Calculated properties

Calculations on an In atom (bonded to 5 O at 2.10 to 2.25 Å; 0.7 Å into the amorphous In3GaZn2O8 from the interface) in a stack of amorphous Al2O3 on amorphous In3GaZn2O8 with PBEsol ΔSCF on HSE06 geometries (remark: atoms' shifts narrowly missed their lab check; one small model of the interface) yield an indium 3d binding energy minus its average over the interior of the amorphous In3GaZn2O8 layer of 0.59 eV, an initial-state contribution to the In 3d core-level shift relative to the mean line inside the amorphous In3GaZn2O8 of 0.48 eV and an In 3d final-state shift vs. the mean BE inside the a-In3GaZn2O8 layer of 0.11 eV.
Calculations on the reaction Al(CH3)* + 2 F* → Al vacancy + AlF2(CH3)(g) at a top Al atom (originally bonded to 5 F) on (11-20) surface of α-AlF3 (A = 1.39 nm² per surface cell) with HSE06-D3(BJ)//r²SCAN+rVV10 (remark: not checked against measurements) yield a desorption energy of the volatile etch product of 3.82 eV.
Calculations on the gas-phase dissociative electron attachment e⁻ + GeH2(tBu) → GeH(tBu)⁻ + H with ωB97M-V//ωB97X-D3(BJ) (remark: not checked against measurements) yield a thermodynamic threshold energy at 0 K of 1.45 eV.
With harmonic transition-state theory on RPBE//rev-vdW-DF2, we obtain for the reaction SiH2Cl2* → SiH2Cl* + Cl* on Si-terminated IrSi(011) (axes b < a < c) (remark: no saddle was found on the path; further bonds break past the saddle; the reactant is unbound in this method, so this means little) a log10(kf/s⁻¹) at 200 °C of 13.0, a log10(kf/s⁻¹) at 300 °C of 13.1 and a log10(kf/s⁻¹) at 400 °C of 13.1.